{"formula": "bimolecular gas-phase insertion step SiF2 + MoI4 → Mo(SiF2I)I3", "xc": "r²SCAN-D4//ωB97X-D3(BJ)", "remark": "the same calculation in ωB97M-V missed its lab check on transition metals' reaction enthalpies", "reaction enthalpy at 298 K [kJ/mol]": -130.4}
{"formula": "a Si dangling bond (backed by two Si and one O) near the interface of SiO2 on Si(001) (model 3)", "case": "0.7 Å into the Si from interface 2, total charge 0, reaction: Si-H + HF → Si-F + H2", "xc": "HSE06 + transition-state theory with a kT/h prefactor", "remark": "one path at one site in one model; an end point may not be fully relaxed; not checked against measurements", "log10 of the zero-point-corrected forward rate per second (at 125 °C)": -2.6, "log10 of the zero-point-corrected forward rate per second (at 400 °C)": 4.0}
{"formula": "GaN", "case": "beryllium in an interstitial position neighboring an iron dopant on a gallium site (Be_{i}–Fe_{Ga}), charge 0, Cs symmetry, local vibrational mode: the 3rd highest of 4 found about its light atoms, in a phonon gap", "xc": "RPBE at r²SCAN's lattice", "remark": "its lab check passed, but had no case like this", "harmonic wavenumber [cm-1]": 405}
{"formula": "gaseous YCp2H", "case": "name: bis(cyclopentadienyl)hydridoyttrium", "xc": "binary-encounter-Bethe (BEB) theory on Hartree-Fock orbitals with an ωB97M-V threshold", "remark": "not checked against measurements", "total electron-impact ionization cross section at 10 eV [Å²]": 1.11, "total electron-impact ionization cross section at 12 eV [Å²]": 3.13, "total electron-impact ionization cross section at 15 eV [Å²]": 5.83, "total electron-impact ionization cross section at 20 eV [Å²]": 11.2, "total electron-impact ionization cross section at 30 eV [Å²]": 18.9, "total electron-impact ionization cross section at 50 eV [Å²]": 25.1}
{"formula": "reaction Zr(cyclo[CCHCHCHCH])(CH3)2(Cp)* → Zr(CH3)2(Cp)* + cyclo[CCHCHCHCH]* on Si-terminated ZrSi2(021) (axes c < a < b)", "xc": "rev-vdW-DF2", "remark": "this method puts whole depositions too far uphill", "reaction energy (each species adsorbed separately) [eV]": -0.13}
{"formula": "substitutional defect W_Te in an unsupported 2H-MoTe2 sheet one monolayer thick", "xc": "dielectric-dependent range-separated hybrid r²SCAN", "remark": "such values missed their lab check", "transition level above valence band (+2/+1) [eV]": -0.08, "transition level below conduction band (+2/+1) [eV]": 1.98, "transition level relative to the vacuum level (+2/+1) [eV]": -5.47, "transition level above valence band (+1/0) [eV]": 0.63, "transition level below conduction band (+1/0) [eV]": 1.27, "transition level relative to the vacuum level (+1/0) [eV]": -4.76}
{"formula": "Ti(0001) with 3.4 I/nm² on the terrace", "case": "etch step *TiI2 + *I → TiI3(g) (the Ti is an adatom, and takes I from the terrace), lateral cell area of 1.19 nm²", "xc": "RPBE//r²SCAN+rVV10", "remark": "not checked against measurements; its electronic state is in doubt; r2SCAN+rVV10's magnetism here may be an artefact; the product is barely a minimum", "reaction energy (to the adsorbed products, before desorption) [eV]": 0.34}
{"formula": "a proton bound to O at the head-to-tail 90° domain wall on (011) in polar orthorhombic (Pca21) Hf0.5Zr0.5O2", "case": "a twin that exchanges b and c, by the operation (a,c,b), cations ordered in planes that alternate along a, charge +1, defect at (0.25, 0.75, 0.75) of the non-polar parent's cell, 3-fold O site, one defect per 75 Å² of wall, wall moving with oxygen staying in its cation tetrahedron", "xc": "PBEsol on r²SCAN+rVV10 geometries", "remark": "not checked against measurements", "barrier for the same area of wall without the defect [eV]": 0.068}
{"formula": "AlN (space group P63mc) doped with 1.3×10²¹ cm⁻³ Tl (2.78% of the Al sublattice)", "case": "periodic neutral impurities, r2SCAN lattice of the undoped host, spin-orbit coupling neglected", "xc": "LAK on r²SCAN geometries", "remark": "not checked against measurements", "shift of the valence band edge on doping (aligned at the host's cores) [eV]": 0.061, "spectral weight kept by the valence band edge [%]": 79, "share of the valence band edge on Tl [%]": 4.3}
{"formula": "Sn diffusion along the fcc Rh Σ3[1-10](111) STGB", "xc": "PBEsol", "remark": "the same calculation in r2SCAN missed its lab check", "segregation energy from its most stable site in bulk Rh (negative if bound) [eV]": -0.03}
{"formula": "aqueous [Te(C3H3O4)(OH)3(H2O)]", "case": "square pyramidal, singlet, ligand bound by 1 carboxyl O, protonated at carboxyl O; ligand, in any protonation state: malonate", "xc": "ωB97M-V/SMD//B3LYP-D4 with 12 explicit outer waters", "total intrinsic atomic orbital charge on the outer waters [e]": 0.00}
{"formula": "N2 adsorbed on the Al-terminated NiAl(100) surface", "xc": "detailed balance with unit sticking on rev-vdW-DF2", "remark": "this method missed its lab check on binding energies", "log10 of the desorption rate constant in s⁻¹ (200 °C)": 6.3, "log10 of the desorption rate constant in s⁻¹ (300 °C)": 8.1, "log10 of the desorption rate constant in s⁻¹ (400 °C)": 9.3}